{"formula": "Al_2/TiN(111)-Ti (clean surface, Ti-terminated)", "case": "putative global minimum, unreacted with the surface", "xc": "RPBE", "remark": "the same calculation in r2SCAN+rVV10 missed its lab check; the program warned about an electronic state; the slab's magnetism may be an artefact", "binding energy per atom against isolated adatoms (positive if bound) [eV]": 0.17, "energy to detach one atom as an isolated adatom [eV]": 0.34, "energy per atom relative to the bulk metal [eV]": -0.24, "binding energy per atom against free atoms (positive if bound) [eV]": 3.40}